First-principles data

With transition-state theory on r2SCAN+rVV10, we obtain for one W adatom on 0.25 ML S/Cu(111) (remark: not checked against measurements; the added element's arrangement is assumed; the prefactor is assumed, and may be tenfold off) a jump rate per path along the easiest diffusion direction at 25 °C of 2.4e-18 s⁻¹, a jump rate per path along the easiest diffusion direction at 100 °C of 3.9e-12 s⁻¹, a jump rate per path along the easiest diffusion direction at 250 °C of 5.1e-05 s⁻¹ and a jump rate per path along the easiest diffusion direction at 400 °C of 0.48 s⁻¹. With transition-state theory on RPBE with r2SCAN+rVV10's prefactor, we obtain for a single Ir adatom on the Ir_0.75Cu_0.25 surface alloy on Ir(111) (alloyed in the top layer only) (remark: not checked against measurements; the added element's arrangement is assumed) a jump rate per path along the easiest diffusion direction at 25 °C of 6e-05 s⁻¹, a jump rate per path along the easiest diffusion direction at 100 °C of 0.13 s⁻¹, a jump rate per path along the easiest diffusion direction at 250 °C of 890 s⁻¹ and a jump rate per path along the easiest diffusion direction at 400 °C of 120000 s⁻¹. With transition-state theory on RPBE with r2SCAN+rVV10's prefactor, we obtain for a single Ru adatom on 3% biaxially tensile-strained Ta(110) (remark: not checked against measurements) a jump rate per path along the easiest diffusion direction at 25 °C of 4.0 s⁻¹, a jump rate per path along the easiest diffusion direction at 100 °C of 840 s⁻¹, a jump rate per path along the easiest diffusion direction at 250 °C of 380000 s⁻¹ and a jump rate per path along the easiest diffusion direction at 400 °C of 1.1e+07 s⁻¹. Calculations on a single Cu adatom on the Mo(110) surface whose outermost layer is one-quarter Ga with transition-state theory on r2SCAN+rVV10 (remark: not checked against measurements; the added element's arrangement is assumed) yield a jump rate per path along the easiest diffusion direction at 25 °C of 99000 s⁻¹, a jump rate per path along the easiest diffusion direction at 100 °C of 2.7e+06 s⁻¹, a jump rate per path along the easiest diffusion direction at 250 °C of 1.1e+08 s⁻¹ and a jump rate per path along the easiest diffusion direction at 400 °C of 9e+08 s⁻¹. Calculations on a single Mo adatom on Ru(0001) with Pb in a quarter of its top layer with transition-state theory on r2SCAN+rVV10 with PBEsol's prefactor (remark: not checked against measurements; the adatom is metastable, as it's lower once it enters or rearranges the surface; the program warned about an electronic state; the slab's magnetism may be an artefact; the added element's arrangement is assumed) yield a jump rate per path along the easiest diffusion direction at 25 °C of 2.9e-15 s⁻¹, a jump rate per path along the easiest diffusion direction at 100 °C of 8.2e-10 s⁻¹, a jump rate per path along the easiest diffusion direction at 250 °C of 0.0013 s⁻¹ and a jump rate per path along the easiest diffusion direction at 400 °C of 3.8 s⁻¹. Calculations on a single Ta adatom on W(110) with transition-state theory on r2SCAN+rVV10 (remark: this method missed its lab check on barriers) yield a jump rate per path along the easiest diffusion direction at 25 °C of 0.40 s⁻¹, a jump rate per path along the easiest diffusion direction at 100 °C of 130 s⁻¹, a jump rate per path along the easiest diffusion direction at 250 °C of 99000 s⁻¹ and a jump rate per path along the easiest diffusion direction at 400 °C of 3.9e+06 s⁻¹.